When the wet-etch scission of the Si-N bond in the silicon-rich nitride cluster Si(SiH₃)₃-NHSiH₃ by HF (associative attack at 1 molar etchant, with 3 more water molecules included explicitly) is calculated with LC-ωPBE-D3(BJ)/SMD//B3LYP-D4 (remark: this method missed its lab check; no saddle was found, so a constrained structure stands in for it), the G(TS2) − G(separated reactants) for the Si–N bond-breaking step at 25 °C is 7.6 kJ/mol.
We ran hybrid DFT (HSE06) on the selenium-zinc pair (SeSi–ZnSi) in Si-I (charge +1, spin 1/2, about Cs symmetry, nucleus: Si with 4 Si at 2.36 to 2.37 Å, 3.82 Å from the atom with the most spin, mean of 2 alike) (remark: probably depends on the cell's size; the isotropic part lacks core polarization) and found that its ²⁹Si A-tensor principal component of least magnitude is -3.42 MHz, its median-magnitude eigenvalue of A(²⁹Si) is -3.97 MHz and its silicon-29 hyperfine interaction along the principal axis of strongest coupling is -17.1 MHz.
When Si_W+V_S defect complex in free-standing 2H-WS₂ single layer is calculated with rev-vdW-DF2 (remark: such values missed their lab check), the (+1/0) charge transition level above the VBM is 0.04 eV, the donor ionization energy (+1/0) is 1.83 eV, the ε(+1/0) vs. vacuum is -5.89 eV, the acceptor ionization energy (0/-1) is 1.35 eV, the (0/-1) charge transition level below the CBM is 0.51 eV and the ε(0/-1) vs. vacuum is -4.58 eV.
We ran DFT (r2SCAN) on an O atom (bonded to 2 In and 2 Ga; 2.61 Å from the defect) at an O vacancy (charge 0; the missing O was bonded to 3 In and 1 Ga; nearest metals In at 1.6 Å, In at 2.0 Å, Ga at 2.4 Å, In at 2.4 Å and In at 3.7 Å) in amorphous In-Ga oxide (In:Ga = 1:1) (remark: not checked against measurements; a learned potential made the glass; with the core hole its sign may differ) and found that its ΔEB(O 1s, initial state) with respect to the pristine-film O average is 0.50 eV and its ΔEB(O 1s, initial state) with respect to the same site in the defect-free cell is 0.19 eV.
We ran HSE06 on r2SCAN geometries on an O atom (bonded to 1 In, 1 Ga and 2 Zn; 3.70 Å from the defect) at interstitial H (charge -1; as a hydroxyl; nearest metals Ga at 2.5 Å, In at 2.6 Å, Zn at 2.6 Å, Zn at 3.0 Å and In at 3.1 Å) in amorphous 3:2:1 indium-gallium-zinc oxide (remark: such values missed their lab check; a learned potential made the glass; it may ionize in a larger cell; metals trap two of the electrons, and in HSE06 such forms are almost never as stable as charge +1; includes a lasting rearrangement of the glass) and found that its C_Q (e²qQ/h) of ¹⁷O is 2.51 MHz.
When an F atom (bonded to 3 La of the surface; F-surface La 2.45 to 2.60 Å; one of 2 alike) of reacted NF3 (split into NO (with O from the slab, on La and O) and 3 × F (on La)) on bare (0001)-oriented slab of hexagonal La₂O₃ (adsorbate coverage of 0.83 per nm²) is calculated with r2SCAN ΔSCF on r2SCAN+rVV10 geometries (remark: not checked against measurements; other products may be lower; a little less sure, as it converged slowly), the chemical shift ΔEb of the fluorine 1s binding energy relative to fluorine bonded to nitrogen in NF₃ vapour is -6.71 eV and the final-state term of ΔBE(F 1s) vs. gas-phase NF₃ (reference F bonded to N) is -1.97 eV.
We ran rev-vdW-DF2 on the surface step CHCHC* → CHC* + CH* on Al-terminated ZrAl₃(110) with the D0₂₃ structure (remark: this method missed its lab check) and found that its forward activation barrier from the adsorbed reactant is 1.36 eV.
We ran LAK on r2SCAN geometries on a Ga atom (bonded to 4 O; 3.70 Å from the defect) at interstitial H (charge -1; as H on metal; nearest metals Zn at 1.6 Å, Ga at 1.9 Å, Ga at 2.9 Å, Ga at 2.9 Å and Ga at 3.0 Å) in amorphous gallium-zinc oxide (2:1 Ga:Zn) (remark: such values missed their lab check; a learned potential made the glass; usually not the lowest form at this charge) and found that its ⁷¹Ga quadrupolar coupling constant C_Q is 14.0 MHz.
We ran RPBE//rev-vdW-DF2 on the reaction AlCl3* → AlCl2* + Cl* on Al-terminated RuAl(100) precovered with 1.9 chd per nm² (1.61 nm² cell, chd: 1,3-cyclohexadiene) (remark: the saddle has no imaginary mode on a rigid slab) and found that its forward activation barrier from the adsorbed reactant is 0.57 eV and its energy of the activated complex relative to the reactant in the gas phase is -0.83 eV.
We ran hybrid DFT (HSE06) on O-deficient site (V_O) with added N close to the a-HfO₂/a-In₃GaZn₂O₈ interface (distance from interface 1 into the amorphous In₃GaZn₂O₈: 2.9 Å) (remark: one site in one model; the passivant doesn't stay bonded at the defect; its depth differs with its charge) and found that its total spin magnetization in charge state +5 is 0.00 μ_B, its shortest bond length of the N atom, to O, charge state +5 is 1.212 Å and its IAO partial charge on N (charge state +5) is 0.34 e.
When gaseous PH2(SMe) (name: (methanethiolato)phosphine) is calculated with G0W0@ωB97X-D3(BJ)//ωB97X-D3(BJ) (remark: not checked against measurements), the binding energy of occupied level 8, counted from the highest, with levels of like energy grouped is 21.8 eV and the binding energy of occupied level 9, counted from the highest, with levels of like energy grouped is 24.7 eV.
We ran r2SCAN+rVV10 on rev-vdW-DF2 geometries on an ordered monolayer of the thiol C10H5F17S (R-SH → RS* + H*, R = 1H,1H,2H,2H-perfluorodecyl, H* on a surface anion) on pristine (1-102) face of the α polymorph of Al₂O₃ (2.74 molecules per square nanometre, with 2 in the computational cell) (remark: not checked against measurements) and found that its ΔE_rxn per molecule (vs uncoated surface + gas, negative if favourable) is -2.46 eV.